Computed values

r2SCAN predicts that Na2Ta4O11 (R-3c) has an E_f of -2.99 eV atom⁻¹.